Simulation summary

At the r²SCAN level, FeNaP (space group P4/nmm) (no spin) shows a mass density of 3.85 g/cc, an E_coh of 3.43 eV per atom and a N(E_F) of 0.34 per eV per atom.